At the DFT (PBEsol) level, niobium on the titanium site (8-fold site) in pentatitanium trisilicide (space group No. 193) (substituted fraction x = 1/30) shows an energy of substitution of 0.26 eV.
According to DFT (r2SCAN), scandium on the lutetium site in LuPdSn (space group No. 157) (substituted fraction x = 1/9) has an energy of substitution of 0.19 eV.
According to DFT (r2SCAN), gold on the lead site in B1 lead sulfide (substituted fraction x = 1/16) (remark: doubtful: it includes the strain energy of another functional's geometry) has an energy of substitution of 1.98 eV.
According to hybrid DFT (HSE06), gallium on the manganese site in manganese ditelluride (space group No. 164) (substituted fraction x = 1/9) (remark: doubtful: it includes the strain energy of another functional's geometry) has an energy of substitution of 1.01 eV.
At the AM05 level, a substitutional niobium dopant in gold (space group No. 225) (substituted fraction x = 1/27) (remark: doubtful: it includes the strain energy of another functional's geometry) shows an energy of substitution of 0.49 eV.
According to DFT (PBEsol), hafnium on the scandium site in CaScZn₄ (space group No. 216) (substituted fraction x = 1/4) has an energy of substitution of 0.84 eV.
At the DFT (r2SCAN) level, molybdenum on the iron site in FeCuGe₄ (space group No. 69) (substituted fraction x = 1/4) shows an energy of substitution of 0.20 eV.
According to optB88-vdW, cobalt on the rhodium site (5-fold site) in La₂Rh₃ZnSi₄ (space group No. 115) (substituted fraction x = 1/12) (remark: doubtful: it includes the strain energy of another functional's geometry) has an energy of substitution of 0.62 eV.